First-principles data

r2SCAN+D3(BJ) predicts that Hg2AsI (space group R3m) (remark: doubtful: it includes the strain energy of another functional's geometry) has a formation energy of -0.2 eV/atom.